Crystal  Symmetry  Case  Method  Remark  Result
MgZn2Be2Te5  P-4m2  interstitial H  the study of a defect (r2SCAN, against HSE06's band edges)  -  defect formation energy at mid-gap under the most favorable growth conditions 1.56 eV
beryllium tungstate(101̄2) surface  P3₁21  -  r2SCAN meta-GGA  -  surface energy per unit area 0.55 J m⁻²
RuSiAsP(100) surface  Pnma  -  r2SCAN meta-GGA  -  surface energy per unit area 1.36 J m⁻²
Sr₅Pt₄Sb₄Cl₂  R3̄m  -  r2SCAN+rVV10  -  calculated bandgap energy 0.00 eV
hafnium titanium nitride (HfTiN₂)  P6₃/mmc  -  r2SCAN meta-GGA  -  calculated bandgap energy 0.00 eV
La₈PdTa₆WO₃₂(001) surface  P1  -  r2SCAN meta-GGA  may be polar  surface energy per unit area 1.07 J m⁻²
intermetallic PrPdTl  P6̄2m  -  r2SCAN meta-GGA  -  E_form -0.71 eV atom⁻¹
chromium titanium oxide (CrTi₂₃O₄₈)  Cm  -  r2SCAN meta-GGA  the magnetic order is undecided  maximum local magnetic moment 1.53 μ_B; saturation magnetization 0.03 T; energy gain of the FM state over the most stable alternative spin configuration 0.0 meV per magnetic atom
La3Bi5O12  P-1  -  r2SCAN+U  -  ρ_calc 7.60 g/cm3; signed distance to the hull of all other phases (positive above) 58 meV/atom
Cu2SiSe2S  Cmc21  -  HSE06+D3  -  net spin moment 0.00 μ_B/atom
BeGaPSe  R3m  -  r2SCAN+rVV10  -  volume per atom 18.8 Å3/atom
Ag₂MgNb₂O₄F₆  P2₁/c  -  r2SCAN+rVV10  -  volume per atom 12.2 Å3/atom
TiB3O6  C2/m  -  r2SCAN meta-GGA  -  E_form -2.68 eV atom⁻¹
intermetallic ZrZn₃  P6₃/mmc  temperature: 1000  PET-MAD, by classical dynamics  -  average coefficient of linear thermal expansion between 300 K and 1000 K from MD simulations using a universal machine-learning potential 14.6 ×10⁻⁶ K⁻¹
AgSn2Te3  P4/mmm  (001) surface  r2SCAN meta-GGA  -  surface energy per unit area 0.23 J m⁻²
scandium zirconium indium boride (ScZrInB₃)  P3̄m1  -  r2SCAN meta-GGA  -  net spin moment 0.00 μ_B/atom